Calculated properties

Compound  Symmetry  Case  Method  Remark  Surface energy [J/m2]  measured
Ni(001) slab  #225  8.7 Å thick  GGA-PBEsol  -  2.63  Ni (Fm-3m): mean surface energy = 1.86 J/m²
Al2 N3 Y1(100) slab  #11  11.1 Å thick  r²SCAN  -  2.89  -
Cd1 Hg1 Se1 Te1(112̄0) slab  #160  6.7 Å thick  PBE+D3  doubtful: it includes the strain energy of another functional's geometry  0.34  -
O3 Sn1 Zn1(100) slab  #12  19.0 Å thick  GGA-PBE  -  0.60  -
Ni1 Pt1(112̄0) slab  #187  5.4 Å thick  vdW-DF-cx  doubtful: it includes the strain energy of another functional's geometry  2.62  -
Hg2 Te3 Zn1(010) slab  #44  13.8 Å thick  rSCAN  doubtful: it includes the strain energy of another functional's geometry  0.15  -
Au3 Sc1(0001) slab  #194  4.8 Å thick  r²SCAN  doubtful: it includes the strain energy of another functional's geometry  1.06  -
As1 I2 K1 Sr2(112̄0) slab  #187  6.7 Å thick  PBEsol+D3(BJ)  doubtful: it includes the strain energy of another functional's geometry  0.69  -
Al1 Au1 Te2(112̄0) slab  #160  4.5 Å thick  revPBE+D3(BJ)  doubtful: it includes the strain energy of another functional's geometry  0.28  -
C2 Ga1 V1(112̄0) slab  #186  4.9 Å thick  PET-OMAD-S (machine-learned potential)  -  2.02  -
Al1 B2 P3(112̄0) slab  #156  3.4 Å thick  GGA-PBE  -  0.62  -
F2 La1 N2 Ta1(110) slab  #36  3.7 Å thick  GGA-PBE  -  0.14  -
Al4 Ni1(001) slab  #87  5.8 Å thick  revPBE  doubtful: it includes the strain energy of another functional's geometry  0.92  -
Pd1 Pt1 Si2(100) slab  #31  3.5 Å thick  GGA-PBEsol  -  1.43  -
NiWO4  P2/c  (001) surface, 5.0 Å film  GGA-PBE  -  0.86  -
Al1 Li5 O4(010) slab  #59  12.8 Å thick  WC  doubtful: it includes the strain energy of another functional's geometry  1.04  -
ZrHfN2  P4/mmm  (110) surface, 11.3 Å film  GGA-PBEsol  -  1.66  -
rock-salt LiCl  Fm-3m  (110) surface, 14.3 Å film  PBE+D3(BJ)  -  0.54  -
TaWSi4  Cmmm  (010) surface, 8.0 Å film  GGA-PBE  doubtful: it includes the strain energy of another functional's geometry  2.20  -
ordered PdGe₀.₅Si₀.₅(100) slab  #31  5.1 Å thick  SevenNet-l3i5 (machine-learned potential)  -  0.98  -
Ge1 Pb1 Si4(112̄0) slab  #156  8.1 Å thick  r²SCAN  doubtful: it includes the strain energy of another functional's geometry  1.03  -
Co  Fm-3m  (111) surface, 8.1 Å film  EAM (force field)  -  2.31  Co (Fm-3m): mean surface energy = 1.95 J/m² (solid at melting point)
sinoite (Si₂N₂O)  -  (010) facet, 8.3 Å thick  GGA-PBE  -  2.02  -
ordered HgSe₀.₄Te₀.₆(100) slab  #44  9.2 Å thick  Stillinger-Weber (force field)  -  0.45  -
Ge1 Se1 Sn1 Te1(112̄0) slab  #160  4.2 Å thick  PET-OMAD-S (machine-learned potential)  -  0.25  -
Al2 Cu1(001) slab  #10  19.7 Å thick  LDA  doubtful: it includes the strain energy of another functional's geometry  1.18  -
PtPdGeSi  Pmn21  (100) surface, 7.1 Å film  PW91  doubtful: it includes the strain energy of another functional's geometry  1.24  -
fcc Yb  Fm-3m  (001) surface, 5.4 Å film  LAK  doubtful: it includes the strain energy of another functional's geometry  0.47  -
NiAs-type CrSb(112̄0) slab  -  4.0 Å thick  GGA-PBE  -  0.72  -
Pt2 Si3(0001) slab  #194  12.1 Å thick  GGA-PBEsol  -  1.33  -
φ-AgIn2  I4/mcm  (101) surface, 11.1 Å film  r²SCAN  doubtful: it includes the strain energy of another functional's geometry  0.54  -
In1 Y2(112̄0) slab  #194  8.0 Å thick  GGA-PBEsol  -  1.08  -